Calculated properties

Calculations on Ru2O5 (space group C2/m) with HSE03 yield a density of states within about 0.2 eV of the Fermi level of 0.178 states/eV per atom.